Calculated properties

RbAgMnSe₂ (Cmme, No. 67) by hybrid DFT (HSE06) -> theoretical band gap 2.69 eV
Sc₃Ni₂Cu (P3̄m1, No. 164) by DFT (r2SCAN) -> shear modulus G 45.2 GPa, Young modulus 119 GPa, Poisson's ratio ν 0.32, density 5.46 g/cm^3, bulk modulus under hydrostatic loading 110 GPa, universal anisotropic index 0.03
V6WMo5 (Immm) by DFT (r2SCAN) -> cell volume per atom 14.3 Å³/atom
Rb2Pu3IrO12 (C2) by DFT (r2SCAN) -> cell volume per atom 17.4 Å³/atom
SrAu₂InGa (I4̄m2, No. 119) by DFT (r2SCAN) -> cell volume per atom 23.3 Å³/atom
Ti₆PtSb₂ (P6̄2m, No. 189) by DFT (r2SCAN) -> plasma frequency 2.95 eV, rms Fermi velocity ⟨v_F²⟩^(1/2) 2.78 ×10⁵ m/s, resistivity–mean free path product (ρλ) 16.3 ×10⁻¹⁶ Ω m², lowest plasma frequency ω_p 1.51 eV, max. plasma freq. 4.64 eV, figure of merit ρλ along the optimal transport axis 6.70 ×10⁻¹⁶ Ω m²
ScNbCo₂ (P4/mmm, No. 123) by DFT (r2SCAN) -> reflectance at 450 nm 52 %, reflectance at 550 nm 51 %, reflectance at 633 nm 50 %, reflectance at 650 nm 50 %
FeIn₂Se₄ (I4̄, No. 82) by r2SCAN+rVV10 -> electron effective mass m* 2.40 mₑ
LiBaB₉O₁₅ (R3c, No. 161) by DFT (r2SCAN) -> ΔE(VB1–VB2) 0.00 eV
NbBr₃Cl (C2/m, No. 12) by r2SCAN+rVV10 -> b-axis hole effective mass 5.4 mₑ, hole effective mass m_h* at 3° from [100] 34 mₑ
Zr₂Nb (C2/m, No. 12) by DFT (r2SCAN) -> interband ε_2 at 3 eV 18, interband ε_2 at 5 eV 9.6
Heusler Ru₂MnSi (Fm3̄m, No. 225) by DFT (r2SCAN) -> plasma frequency 3.88 eV, rms Fermi velocity ⟨v_F²⟩^(1/2) 3.86 ×10⁵ m/s, resistivity–mean free path product (ρλ) 13.4 ×10⁻¹⁶ Ω m²
NbVWMo₂ (P2₁/m, No. 11) by DFT (r2SCAN) -> elastic constant C46 -24.4 GPa
IrPdZnGa (P4mm, No. 99) by DFT (r2SCAN) -> shear modulus G 64.6 GPa, Young modulus 175 GPa, Poisson's ratio ν 0.35, density 13 g/cm^3, bulk modulus under hydrostatic loading 197 GPa, universal anisotropic index 1.3
Mg₂Ir₂Sn (C2/c, No. 15) by DFT (r2SCAN) -> electronic density of states at the Fermi level N(E_F) 0.20 per eV per atom
CaPt2GeSi (P4/nmm) by hybrid DFT (HSE06) -> theoretical band gap 0.00 eV